Calculated properties

cubic lead titanate (100)/bismuth metasilicate (100) interface by r²SCAN+rVV10 with HSE06 band edges => valence offset (film less substrate) 0.594 eV, conduction offset (film less substrate) -0.437 eV
calcium fluoride (111)/gold(III) oxide (100) interface by r²SCAN+rVV10 with HSE06 band edges => valence offset (film less substrate) -2.16 eV, conduction offset (film less substrate) 4.84 eV
strontium pyroniobate (010)/strontium orthotitanate (001) interface by r²SCAN+rVV10 with HSE06 band edges => valence offset (film less substrate) -1.64 eV, conduction offset (film less substrate) -1.12 eV
R-3m Bi2Te3(0001) on Pm-3m TlBr(110), fit 2 by r²SCAN+rVV10 with HSE06 band edges => valence offset (film less substrate) 0.459 eV, conduction offset (film less substrate) -1.13 eV
Nb2Se9(001)/beryllium selenide (100) interface by r²SCAN+rVV10 with HSE06 band edges => valence offset (film less substrate) -0.291 eV, conduction offset (film less substrate) -2.14 eV
CuBSe2(101)/strontium oxide (100) interface, fit 2 by r²SCAN+rVV10 with HSE06 band edges => valence offset (film less substrate) 1.25 eV, conduction offset (film less substrate) -1.18 eV
iron monosilicide (110)/zinc selenide (110) interface by r²SCAN+rVV10 with HSE06 band edges => valence offset (film less substrate) 0.455 eV, conduction offset (film less substrate) -0.431 eV
R-3 Y6WO12(10-11) on Pnma SrCO3(100) by r²SCAN+rVV10 with HSE06 band edges => valence offset (film less substrate) 0.155 eV, conduction offset (film less substrate) -1.83 eV
F-43m CdSe(111)A on P-3m1 Ge2Sb2Te5(0001) by r²SCAN+rVV10 with HSE06 band edges => valence offset (film less substrate) -0.403 eV, conduction offset (film less substrate) 0.654 eV
tin selenide (100) (Pnma)/gallium arsenide (110) interface, fit 3 by r²SCAN+rVV10 with HSE06 band edges => valence offset (film less substrate) 0.352 eV, conduction offset (film less substrate) 0.0286 eV
strontium nitride bromide (10-11)/copper gallium sulfide (110) interface by r²SCAN+rVV10 with HSE06 band edges => valence offset (film less substrate) 1.36 eV, conduction offset (film less substrate) 2.06 eV
SiC2N4(100)/tantalum oxynitride (11-1) interface by r²SCAN+rVV10 with HSE06 band edges => valence offset (film less substrate) -0.300 eV, conduction offset (film less substrate) 2.19 eV
argon(111)/potassium lanthanum sulfide (0001) interface, fit 2 by r²SCAN+rVV10 with HSE06 band edges => valence offset (film less substrate) -7.63 eV, conduction offset (film less substrate) -0.667 eV
SrAgP(10-10)/silicon(100) interface by r²SCAN+rVV10 with HSE06 band edges => valence offset (film less substrate) 0.340 eV, conduction offset (film less substrate) 0.167 eV
Cs2PtC2(10-10)/cubic cadmium sulfide (110) interface by r²SCAN+rVV10 with HSE06 band edges => valence offset (film less substrate) 2.29 eV, conduction offset (film less substrate) 1.69 eV
LaCuO2(01-12)/indium nitride (11-20) interface by r²SCAN+rVV10 with HSE06 band edges => valence offset (film less substrate) -0.367 eV, conduction offset (film less substrate) 2.76 eV